DFT results

vacuum-separated ZrO2 (010) slab containing 6 cation planes and constructed from the non-centrosymmetric orthorhombic structure (space group Pca2_1), 2×1 surface cell, polar axis c, bare, 1 Al on the Zr sublattice and 1 interstitial H per 54 Å² cell, dopants one cation layer beneath the surface by r2SCAN+rVV10 (remark: not checked against measurements) → mean effective coordination number of Al 4.9, mean bond length of Al 1.825 Å, mean Bader charge of Al 2.49 e, shortest distance from Al to H 2.78 Å, mean change in the bond vectors far from the dopants 0.04 Å